Computed values

Formula	Space group	System	Theory	Result
Cs2ClBr	R-3m	(10-10) surface, 4.4 Å film	HSE06@PBE	calculated min. direct gap 4.430 eV
NbW2MoS8	No. 25	neutral Mo on the W site (MoW) (site 2 of 2), 24 atoms per supercell	GGA-PBE	electronic density of states near the Fermi level (within about 0.4 eV) 0.240 states/eV per atom
ordered Al0.5Ga0.5Sb	No. 115	-	PBE+D3	isotropic shear modulus μ (Hill approximation) 31.06 GPa; VRH-averaged elastic modulus E 77.83 GPa; excess enthalpy over a mechanical mixture of F-43m GaSb and F-43m AlSb 3.701 meV per atom; Poisson's ratio νH in the Hill approximation 0.253; speed of sound (longitudinal, polycrystalline) 4.452 km/s; aggregate shear-wave velocity VS 2.560 km/s
ordered Sc0.75In0.25N	No. 123	Ge atom occupying an In lattice site (GeIn), 1/4 substitution	r2SCAN+D3(BJ)-ATM	calculated largest spacing between adjacent energy levels near the Fermi level 0.765 eV; calculated HOMO-LUMO energy gap ΔEHL 0.000 eV